[DFT-r2SCAN] Al diffusion along the Σ13 (510)[001] symmetric tilt grain boundary in fcc Cu (remark: this method missed its lab check): migration energy of the Al–vacancy pair on Cu sites along [001] = 0.78 eV, migration energy of the Al–vacancy pair on Cu sites along [1-50] = 1.56 eV, Em^[001] (Al interstitial/interstitialcy) = 0.50 eV